Computed values

Task: estimate the r2SCAN on HSE06 geometries result for the Au–Al complex (Au$_{\mathrm{Si}}$–Al$_{\mathrm{Si}}$) in c-silicon (charge -1, spin 1/2, about Cs symmetry, nucleus: Si with 3 Si at 2.32 to 2.36 Å and 1 Au at 2.36 Å, 4.11 Å from the atom with the most spin) (remark: rough, as it's sensitive to the k-mesh; the isotropic part lacks core polarization).
Answer: isotropic ²⁹Si hyperfine coupling a 25.6 MHz and axial ²⁹Si hyperfine coupling b (A∥ = a + 2b) 1.91 MHz

Q: What does PBEsol on HSE06 geometries give for a Si-site vacancy in 3C-silicon carbide (3C polytype, charge -1, spin 3/2, about Td symmetry, nucleus: Si with 4 C at 1.88 to 1.89 Å, 4.73 Å from the atom with the most spin, mean of 12 alike) (remark: the isotropic part lacks core polarization)?
A: The isotropic ²⁹Si hyperfine coupling a is 0.56 MHz and the axial ²⁹Si hyperfine coupling b (A∥ = a + 2b) is -0.05 MHz.